Computed values

monoclinic Si₂C in #10 / PBEsol / density of states within about 0.4 eV of the Fermi level: 0.129 states/eV per atom
LaHf2Pd9 in P4/mmm / HSEsol / density of states within about 0.4 eV of the Fermi level: 0.103 states/eV per atom
bialkali antimonide CsK₂Sb / HSE06 / calculated smallest direct gap: 1.530 eV; vs measured: band gap 1.0 eV (cubic, AlCu2Mn type, p-type)
RbTlS in P3m1, (11-20) surface, 8.6 Å film / BLYP+D3 / calculated smallest direct gap: 1.782 eV
D019 Ti₃Al, Ag substitutional on Ti, 1 in 18 / r2SCAN / substitution energy: 0.89 eV
rhombohedral VMoMnFeAl in #160 / SevenNet-0 (machine-learned potential) (remark: without LO-TO splitting) / highest zone-center phonon: 314 cm⁻¹
trigonal ordered PdTeSe₀.₅S₀.₅ in #156, two-dimensional crystal, 2 layers / r2SCAN+D3(BJ) / cleavage energy: 0.92 J/m²
hexagonal ScZrIn in #194, (101̄0)-oriented surface, 8.6 Å film / rev-vdW-DF2 (remark: doubtful: it includes the strain energy of another functional's geometry) / surface energy: 1.53 J/m²
cubic RbCdF₃, Ag substitutional on Cd, 1 in 7 / r2SCAN / lattice constant a: 4.421 Å / mean distance from the doped site to its 6 nearest neighbours: 2.211 Å / change in volume per atom: -0.464 %
tetragonal RbNa₂TaSe₄ in #121, P substitutional on Se, 1 in 16 / HSE06 / net spin moment of the cell: 1 μB / largest spin moment on one atom: 0.284 μB
orthorhombic Nb₃Mo₂Ru in #65, (010)-oriented surface, 13.5 Å film / r2SCAN (remark: doubtful) / density of states within about 0.2 eV of the Fermi level: 0.656 states/eV per atom
Sr2GaSiN in P21/m / SOGGA11 / elastic Debye temperature: 315.6 K